Simulation summary

SrPd₂Ga in C2/m, monoclinic, Li_Ga defect (site 2 of 2), 1 out of 9
functional: HISS
density of states within about 0.4 eV of the Fermi level: 0.317 states/eV per atom

Th₂NAsO in P3m1, trigonal, V_N× defect, 30-atom host supercell
functional: r2SCAN meta-GGA
mean outward shift of the defect site's first shell of neighbours: 0.115 Å
largest shift of a host atom: 0.130 Å

Pt12SiGe3 in P-42m
functional: HSE12s
calculated band gap: 0.00 eV

ZrTiSe₄ in C2/m, monoclinic, 2D sheet, 1L
functional: rVV10
density of states within about 0.2 eV of the Fermi level: 0.203 states/eV per atom

Sc4Pd3In in R-3m
functional: DFT (PBEsol)
density of states within about 0.4 eV of the Fermi level: 0.718 states/eV per atom

RuRh2Ga3 in P4/mmm, neutral Ru-on-Rh antisite, 24-atom cell
functional: DFT (PBEsol)
density of states within about 0.4 eV of the Fermi level: 0.393 states/eV per atom

FeCo₇ in P-6m2, hexagonal
functional: r2SCAN meta-GGA
lattice constant a: 2.471 Å
lattice constant c: 16.36 Å

Au₅SiSb in P4/mmm, tetragonal, Siᵢ× defect, 28-atom host supercell
functional: DFT-LDA
density of states within about 0.4 eV of the Fermi level: 0.289 states/eV per atom